First-principles data

[r²SCAN+rVV10] Cr2FeGaN [P4/mmm], neutral Fe-on-Cr antisite, 30-atom cell, from the pure elements: formation energy = 0.30 eV